Calculated properties

revPBE run on Ge3Si3N8 (space group P-6), Ga substituting for Ge, 1 in 6 (remark: doubtful: it includes the strain energy of another functional's geometry) finished: ΔE_sub = 0.4 eV